Simulation summary

We ran hybrid DFT (HSE06) on a disordered solid solution of ZrxSi1−xO2 (x = 0.925) [#14] and found that its calculated electronic band gap is 5.37 eV.

When monoclinic Fe2Co3Ni2 [#12] is calculated with DFT (r2SCAN), the calculated electronic band gap is 0.00 eV.

When a disordered solid solution of HfxSn1−xO2 (x = 0.625) [#60] is calculated with hybrid DFT (HSE06), the calculated electronic band gap is 5.04 eV.

We ran hybrid DFT (HSE06) on a disordered solid solution of GdxY1−xVO3 (x = 0.375) [#62] and found that its calculated electronic band gap is 2.38 eV.

When monoclinic AlICl6 [#4] is calculated with r2SCAN+rVV10, the calculated electronic band gap is 2.51 eV.

We ran hybrid DFT (HSE06) on a disordered solid solution of Cu2ZnSiSe2.5S1.5 [#31] and found that its calculated electronic band gap is 1.98 eV.

We ran r2SCAN+rVV10 on triclinic PbHI3 [#2] and found that its calculated electronic band gap is 2.34 eV.

We ran hybrid DFT (HSE06) on a disordered solid solution of GdGaxSc1−xO3 (x = 0.75) [#62] and found that its calculated electronic band gap is 5.98 eV.